DFT results

When CsYSe2O8 [P-3] is calculated with r2SCAN, the average partial charge on cesium by Bader partitioning is 0.92 e, the average partial charge on yttrium by Bader partitioning is 2.37 e, the average partial charge on selenium by Bader partitioning is 3.03 e and the average partial charge on oxygen by Bader partitioning is -1.17 e.

When InCsF4 [Pbcm] is calculated with r2SCAN, the average partial charge on cesium by Bader partitioning is 0.93 e, the average partial charge on indium by Bader partitioning is 2.20 e and the average partial charge on fluorine by Bader partitioning is -0.78 e.

When C4HN5 [P21/c] is calculated with r2SCAN+rVV10, the average partial charge on carbon by Bader partitioning is 0.84 e, the average partial charge on hydrogen by Bader partitioning is 0.56 e and the average partial charge on nitrogen by Bader partitioning is -0.78 e.

When Al9Ru2Ca [P6/mmm] is calculated with r2SCAN, the average partial charge on calcium by Bader partitioning is 1.30 e, the average partial charge on ruthenium by Bader partitioning is -4.61 e and the average partial charge on aluminum by Bader partitioning is 0.88 e.

We ran r2SCAN+rVV10 on C11H10ClNO3 [P21] and found that its average partial charge on carbon by Bader partitioning is 0.32 e, its average partial charge on hydrogen by Bader partitioning is 0.18 e, its average partial charge on oxygen by Bader partitioning is -1.25 e, its average partial charge on nitrogen by Bader partitioning is -1.35 e and its average partial charge on chlorine by Bader partitioning is -0.25 e.

We ran r2SCAN+rVV10 on Bi3Co2La7 [Cmmm] and found that its average partial charge on lanthanum by Bader partitioning is 1.08 e, its average partial charge on cobalt by Bader partitioning is -1.33 e and its average partial charge on bismuth by Bader partitioning is -1.64 e.

We ran r2SCAN on Nb4C2SbAs [P-6m2] and found that its average partial charge on niobium by Bader partitioning is 1.42 e, its average partial charge on carbon by Bader partitioning is -1.87 e, its average partial charge on antimony by Bader partitioning is -0.80 e and its average partial charge on arsenic by Bader partitioning is -1.14 e.

When ZnIr6Hf5 [Immm] is calculated with r2SCAN, the average partial charge on hafnium by Bader partitioning is 1.80 e, the average partial charge on iridium by Bader partitioning is -1.56 e and the average partial charge on zinc by Bader partitioning is 0.34 e.

We ran r2SCAN on Ga9Pd2Ho3 [Immm] and found that its average partial charge on holmium by Bader partitioning is 1.53 e, its average partial charge on palladium by Bader partitioning is -0.83 e and its average partial charge on gallium by Bader partitioning is -0.32 e.

When GaInSr6 [I4/mmm] is calculated with r2SCAN, the average partial charge on strontium by Bader partitioning is 0.66 e, the average partial charge on indium by Bader partitioning is -2.04 e and the average partial charge on gallium by Bader partitioning is -1.90 e.

We ran r2SCAN on Al4Cu4Ba3 [I-43m] and found that its average partial charge on barium by Bader partitioning is 1.12 e, its average partial charge on copper by Bader partitioning is -1.47 e and its average partial charge on aluminum by Bader partitioning is 0.62 e.

When Ca3MgIn2 [Cmmm] is calculated with r2SCAN, the average partial charge on calcium by Bader partitioning is 1.28 e, the average partial charge on magnesium by Bader partitioning is -0.48 e and the average partial charge on indium by Bader partitioning is -1.68 e.